Computed values

ωB97M-V//ωB97X-D3(BJ) gives the HfCl(OH) + Cl⁻ channel of DEA to gaseous HfCl2(OH) (remark: not checked against measurements; the spin-orbit correction may lower a closed shell slightly too much) a thermochemical threshold energy at 0 K of 1.45 eV.

transition-state theory on optB88-vdW//r2SCAN+rVV10 predicts that SiH2I2 adsorbed on a full inhibitor layer of aniline (bound by aniline → C6H6N* + ½ H2; 2.0 per nm²) on bare W(110) (1.48 nm² cell, gas at 10 Pa) (remark: not checked against measurements; with estimated vibrations) has a log10 of the equilibrium fractional coverage by the intact molecule, ignoring reactions (400 °C) of 0.0.